Simulation summary

At the r2SCAN+rVV10 level, C₂H₁₂N₆O₈S₂Zn (I4̄2d) (remark: has imaginary modes) shows a softest phonon mode frequency (negative if unstable) of -70 cm⁻¹, a frequency of the highest phonon mode of 3664 cm⁻¹ and a highest LO phonon frequency at Γ of 3664 cm⁻¹.

According to r2SCAN+rVV10, Sr₂P₂Se₆ (R3̄) (remark: has imaginary modes) has a softest phonon mode frequency (negative if unstable) of -14 cm⁻¹ and a frequency of the highest phonon mode of 497 cm⁻¹.

At the r2SCAN level, NaZnMoO₅H (Pnma) (remark: has imaginary modes) shows a softest phonon mode frequency (negative if unstable) of -22 cm⁻¹, a frequency of the highest phonon mode of 3537 cm⁻¹ and a highest LO phonon frequency at Γ of 3537 cm⁻¹.